First-principles data

rev-vdW-DF2 run on Mo(NH₃)(CO)₆ adsorbed on the Mo/N-terminated (001) surface of β-Mo₂N finished: intramolecular Mo–N bond length of the adsorbed species = 2.33 angstrom